Simulation summary

Calculations on ThIrZn [P-62m, #189] with LAK yield a density of states within about 0.2 eV of the Fermi level of 0.635 states/eV per atom.

With DFT (r2SCAN), we obtain for Re2SeTe3 [P3m1, #156] a density of states within about 0.2 eV of the Fermi level of 0.459 states/eV per atom and a spin polarisation near the Fermi level of 65.73 %.

Calculations on SiTi [I-4m2, #119] (in the SiSn lattice) with DFT-PBE yield a density of states within about 0.2 eV of the Fermi level of 0.534 states/eV per atom and a mean Fermi velocity of 2.967 10⁵ m/s.

With DFT (r2SCAN), we obtain for PdNiSi [F-43m, #216] a density of states within about 0.2 eV of the Fermi level of 0.538 states/eV per atom and a mean Fermi velocity of 7.478 10⁵ m/s.

With rSCAN, we obtain for Ni6InAs [P4/mmm, #123] (+2.4% (100) biaxial strain) (remark: doubtful) a density of states within about 0.2 eV of the Fermi level of 0.592 states/eV per atom.

With DFT-PBEsol, we obtain for CoPdGe2 [P21] a density of states within about 0.2 eV of the Fermi level of 0.511 states/eV per atom.

Calculations on IrCoNiAl [F-43m] with RPBE yield a density of states within about 0.2 eV of the Fermi level of 0.750 states/eV per atom, a mean Fermi velocity of 2.609 10⁵ m/s, a spin polarisation near the Fermi level of -55.69 % and a largest spin moment on one atom of 1.402 μB.

Calculations on ZrNbO4 [P-4m2] with LAK yield a density of states within about 0.2 eV of the Fermi level of 0.670 states/eV per atom.

With DFT-PBE, we obtain for Nb [Im-3m, #229] (P = 12 GPa) a density of states within about 0.2 eV of the Fermi level of 1.443 states/eV per atom and a mean Fermi velocity of 5.857 10⁵ m/s.

Calculations on NbTiSe3Te [P3m1, #156] (+0.75% (0001) biaxial strain) with rev-vdW-DF2 yield a density of states within about 0.2 eV of the Fermi level of 0.919 states/eV per atom, an energy relative to the unstrained cell of 1.099 meV/atom and a mean in-plane stress, positive in tension of 1.086 GPa.

Calculations on Ag3In [P-3m1, #164] (-1.2% (0001) biaxial strain) with WC yield a density of states within about 0.2 eV of the Fermi level of 0.263 states/eV per atom.

With optB88-vdW, we obtain for MoReSe4 [P-6m2, #187] (P = 6 GPa) a density of states within about 0.2 eV of the Fermi level of 0.463 states/eV per atom.

Calculations on Sr2ZrNbO6 [P4/mmm, #123] (P = 8 GPa) with DFT (r2SCAN) yield a density of states within about 0.2 eV of the Fermi level of 0.212 states/eV per atom.

With revPBE, we obtain for InGaAsSb [R3m, #160] a density of states within about 0.2 eV of the Fermi level of 0.103 states/eV per atom.

Calculations on LiGaTe2 [R3m, #160] with r²SCAN+rVV10 yield a density of states within about 0.2 eV of the Fermi level of 0.404 states/eV per atom and a mean Fermi velocity of 6.111 10⁵ m/s.

With DFT-PBE, we obtain for Cu3Co2Ni [P4/mmm] a density of states within about 0.2 eV of the Fermi level of 1.111 states/eV per atom, a spin polarisation near the Fermi level of -59.59 % and a largest spin moment on one atom of 1.709 μB.

Calculations on ReSTe [P-6m2, #187] with PBE+D3(BJ) yield a density of states within about 0.2 eV of the Fermi level of 0.874 states/eV per atom, a shear modulus (Hill average) of 21.65 GPa, a Young's modulus (Hill average) of 56.85 GPa, an elastic constant C11 of 96.23 GPa, an elastic constant C12 of 68.27 GPa and an elastic constant C13 of 20.69 GPa.

Calculations on ZrN [P63/mmc] (-1% biaxial strain in the (0001) plane) with DFT-PBE yield a density of states within about 0.2 eV of the Fermi level of 0.283 states/eV per atom, an energy relative to the unstrained cell of 4.588 meV/atom and a mean in-plane stress, positive in tension of -5.750 GPa.

Calculations on TaWSe2Te2 [P3m1, #156] with optB86b-vdW yield a density of states within about 0.2 eV of the Fermi level of 0.551 states/eV per atom.

With DFT (LDA), we obtain for ZrTi5 [P-6m2, #187] (under uniaxial strain of +1% in the [11-20] direction) a density of states within about 0.2 eV of the Fermi level of 1.045 states/eV per atom.

Calculations on TiTaC2 [R-3m, #166] with DFT-PBEsol yield a density of states within about 0.2 eV of the Fermi level of 0.294 states/eV per atom and a mean Fermi velocity of 6.831 10⁵ m/s.

With DFT-PBEsol, we obtain for MnCuB8 [C2/m, #12] (P = 1.5 GPa) a density of states within about 0.2 eV of the Fermi level of 0.289 states/eV per atom, a spin polarisation near the Fermi level of 2.84 % and a largest spin moment on one atom of 0.525 μB.

Calculations on Li [Fm-3m] with DFT (r2SCAN) yield a density of states within about 0.2 eV of the Fermi level of 0.458 states/eV per atom, a mean Fermi velocity of 8.784 10⁵ m/s, a shear modulus (Hill average) of 5.24 GPa, a Young's modulus (Hill average) of 13.87 GPa, an elastic constant C11 of 15.27 GPa and an elastic constant C12 of 11.86 GPa. Measurements on Li (phase not stated) find a Young's modulus of 11.47 GPa (83 K). Measurements on Li (β (bcc, A2), Im-3m) find a shear modulus of 4.2 GPa.

With DFT-PBEsol, we obtain for Ag2InSn [P-6m2, #187] (under uniaxial strain of -1.5% in the [0001] direction) a density of states within about 0.2 eV of the Fermi level of 0.396 states/eV per atom.

Calculations on TiFe3O6 [R3] (-1% biaxial strain in the (0001) plane) with DFT (LDA) yield a density of states within about 0.2 eV of the Fermi level of 0.503 states/eV per atom, a spin polarisation near the Fermi level of -63.97 %, a largest spin moment on one atom of 3.233 μB, an energy relative to the unstrained cell of 1.543 meV/atom and a mean in-plane stress, positive in tension of -2.673 GPa.

Calculations on NbMoN2 [Imm2, #44] (-1.5% (001) biaxial strain) with r²SCAN+rVV10 yield a density of states within about 0.2 eV of the Fermi level of 0.361 states/eV per atom.

Calculations on Ti2RuNiSi2 [R-3m] with DFT-PBEsol yield a density of states within about 0.2 eV of the Fermi level of 0.537 states/eV per atom.

With r²SCAN+D3(BJ), we obtain for Cu2AuIn [F-43m, #216] (P = 8 GPa) a density of states within about 0.2 eV of the Fermi level of 0.241 states/eV per atom and a mean Fermi velocity of 13.74 10⁵ m/s.

With WC, we obtain for WNb [Pm-3m, #221] (P = 4 GPa) a density of states within about 0.2 eV of the Fermi level of 0.583 states/eV per atom and a mean Fermi velocity of 8.232 10⁵ m/s.

Calculations on Ti3TaSi3Ge [Pm, #6] with DFT (r2SCAN) yield a density of states within about 0.2 eV of the Fermi level of 0.521 states/eV per atom.

With DFT (LDA), we obtain for TaTe2 [P63/mmc, #194] a density of states within about 0.2 eV of the Fermi level of 0.921 states/eV per atom.

With r²SCAN+rVV10, we obtain for an ultrathin sheet of TiPtSTe3 (in-plane strain: +1.5%, biaxial) (remark: doubtful) a density of states within about 0.2 eV of the Fermi level of 0.148 states/eV per atom.